Simulation summary

PBEsol on HSE06 geometries run on GaN, defect pair of a native N interstitial and Fe at the Ga position (N_i–Fe_Ga), charge -1, spin 3/2, about Cs symmetry, nucleus: Ga with 5 N at 1.92 to 2.03 Å, 3.17 Å from the atom with the most spin finished: C_Q(⁶⁹Ga) = 28.3 MHz, spin-up minus spin-down electron count in the atom's Voronoi cell = 0.004 electrons
DD-PBE0 on HSE06 geometries run on beta-Ga2O3 in C2/m, In on Ga's site next to Li on Ga's site, charge -1, spin 1/2, on the Ga site with 4 O at a mean 1.84 Å and the Ga site with 6 O at a mean 2.00 Å, about C1 symmetry, nucleus: Ga with 6 O at 1.84 to 2.12 Å, 4.21 Å from the atom with the most spin finished: C_Q(⁶⁹Ga) = -25.4 MHz, spin-up minus spin-down electron count in the atom's Voronoi cell = 0.000 electrons